First-principles data

Formula & Case & Theory & Remark & Result \\
\hline
Ba-doped monoclinic ZrO$_{2}$ (P21/c) with Ba on 3.12% of cation sites and charge-compensating vacancies on 1.56% of O sites & clamped to the polar phase's (001) plane at +3% biaxial strain, in its own lowest orientation, one quasi-random Zr31BaO63 cell & HSE06 on r2SCAN+rVV10 geometries & not checked against measurements & ΔE relative to the polar Pca2_1 film -104.0 meV per formula unit \\
amorphous InGaZnO4 (cooled at 270 K/ps) & In atom (bonded to 5 O; 3.35 Å from the defect) (the higher in coupling of 2 such) at an O vacancy holding one H (charge +1; as H on metal; the missing O was bonded to 1 In and 3 Zn; nearest metals Zn at 1.9 Å, Zn at 2.3 Å, In at 2.6 Å, Zn at 2.9 Å and Ga at 3.2 Å) & LAK on r2SCAN geometries & such values missed their lab check, which had only other elements; a learned potential made the glass; includes a lasting rearrangement of the glass & C_Q(¹¹⁵In) 291 MHz \\
m-HfO$_{2}$ & S-on-O substitution ($\mathrm{S_{O}}$), on the O site with 3 Hf neighbours at a mean 2.08 Å, net spin 0 μB at charge +2 and 1 μB at charge +1 & HSE06 & it has rearranged away from the named sites; one charge is never the lowest (negative U); such values missed their lab check & energy released on relaxing charge state +2 from the equilibrium geometry of charge state +1 to its own 2.36 eV; electron–phonon coupling strength (Huang–Rhys factor) in charge state +2, from the geometry of charge state +1 45; effective phonon frequency ħΩ for charge state +2 in the +2/+1 configuration coordinate diagram 50 meV; energy released on relaxing charge state +1 from the equilibrium geometry of charge state +2 to its own 2.26 eV; electron–phonon coupling strength (Huang–Rhys factor) in charge state +1, from the geometry of charge state +2 78; effective phonon frequency ħΩ for charge state +1 in the +2/+1 configuration coordinate diagram 27 meV \\
non-crystalline Si$_{3}$N$_{4}$ with 4.3 surface NH$_{2}$ and 4.3 surface NH per square nanometer & reaction N-H* + MoO2Cl2 → N-MoO2Cl* + HCl at a full inhibitor layer of acetic acid (bound by AcOH + NH2* → C2H3O2* + NH3; 4.3 per nm²), 1.16 nm² cell, gas at 10 Pa & transition-state theory on optB88-vdW//r2SCAN+rVV10 & not checked against measurements; its edge-sharing tetrahedra may be unusually reactive; one patch of a glass that a learned potential made; the slab has a lower form; with estimated vibrations & Arrhenius E$_{a}$ of the reaction from the adsorbed state at 400 °C 1.50 eV; log10 of the first-order rate constant for reaction of the adsorbed species, in s⁻¹, at 400 °C 2.0; log10(k$_{rev}$/s⁻¹) at 400 °C 7.2; Arrhenius activation energy of the gaseous product's desorption step, 400 °C 0.33 eV; log10 of the rate coefficient for desorption of the gaseous product in s⁻¹ at 400 °C 12.5; log10 of the reaction probability per surface collision at 400 °C -7.5 \\